Within r2SCAN+rVV10, a surface Hf atom (bonded to 6 O, and to O of the adsorbate; 1.6 Å below the adsorbate-free surface's top heavy atom; one of 2 alike) beside the adsorbed product of the step O-H* + MoO2Cl2 → O-MoO2Cl* + HCl on HfO2(-111) (monoclinic, hydroxylated, 2.3 terminal OH nm⁻² + 2.3 bridging OH nm⁻²) (areal coverage of 0.76 per square nanometer) (remark: the product may have lower forms) is found to have a minimum Hf–O bond length of 2.02 Å, a longest Hf–O bond length of 2.23 Å and a Hf–O bond length to the adsorbate of 2.17 Å.